Simulation summary

MoCo4Al5 (P4/mmm)
functional: r2SCAN+SOC
density of states within about 0.2 eV of the Fermi level: 0.555 states/eV per atom

SnSb3 (R-3m)
functional: HSEsol
density of states within about 0.2 eV of the Fermi level: 0.269 states/eV per atom